bare TiN (100) substrate, surface Ti atom (bonded to 5 N, and to 2 C of the adsorbate; 0.1 Å below the adsorbate-free surface's top heavy atom; one of 2 alike) beside intact adsorbed pyridine, coverage 0.86 per nm² | PBEsol ΔSCF on r2SCAN+rVV10 geometries (remark: its lab check passed, but had no case like this; its calibration, in a metal, may not carry over) | core-level Ti 2p3/2 binding energy (from the Fermi level, calibrated to one measured line) 454.84 eV